Calculated properties

The initial uptake of AsH3 with no inhibitor on bare Si(100), with buckled dimers (p(2×2)) versus amorphous HfO2 with 6.7 OH per nm² (precursor at 10 Pa) was studied in transition-state theory on r2SCAN+rVV10 (no better than guessing on published processes) (remark: this method missed its lab check on sticking probabilities; first steps on ideal surfaces, not a film's selectivity; one patch of a glass that a learned potential made; the limits are for a further step that takes 1 s or no time; this approach missed its lab check on selectivity; uptake on HfO2 may be too low), where its lower limit of log10 of the uptake rate on bare Si over that on HfO2 (400 °C) equals 4.9, its lower limit of log10 of the uptake rate on bare Si over that on HfO2 (500 °C) equals 3.7, its lower limit of log10 of the uptake rate on bare Si over that on HfO2 (600 °C) equals 1.9, its upper limit of log10 of the uptake rate on bare Si over that on HfO2 (400 °C) equals 17.0, its upper limit of log10 of the uptake rate on bare Si over that on HfO2 (500 °C) equals 14.3 and its upper limit of log10 of the uptake rate on bare Si over that on HfO2 (600 °C) equals 13.7.